Calculated properties

With TM, we obtain for a neutral v$_\text{S}$ center (site 2 of 3) in hexagonal beryllium lanthanum chromium sulfide BeLa$_{3}$CrS$_{7}$ in P6$_{3}$ (calculated in a cell of 24 atoms) (remark: not the ground state) a computed energy separation between the highest filled and lowest empty states of 0.125 eV.

Calculations on H2CuSe2O6 in P21/c with HSE06 (remark: not the ground state) yield a computed energy separation between the highest filled and lowest empty states of 3.613 eV and a maximum local spin moment of 0.773 Bohr magnetons.

Calculations on Sn substituting for In (site 2 of 4) in In4AlPSb4 in Cm (1 in 12) with r2SCAN yield a computed energy separation between the highest filled and lowest empty states of 0.000 eV.

With HSE06, we obtain for LaAs5 in P21/m a computed energy separation between the highest filled and lowest empty states of 0.188 eV.